First-principles data

compound  symmetry  case  functional  result
LuCuCoAs2  F222, No. 22  -  DFT-r2SCAN  lattice parameter a 5.521 Å; length of lattice vector b 5.514 Å; c-axis lattice parameter 10.40 Å; ρ_calc 9.387 g/cm^3; average nearest-neighbor distance 2.487 Å; As–neighbour distance averaged over the 5 closest atoms 2.395 Å
(100)-oriented CoPt8 surface  I4/mmm, No. 139  4.1 Å film  vdW-DF2  magnetization M 0.6 Bohr magnetons per atom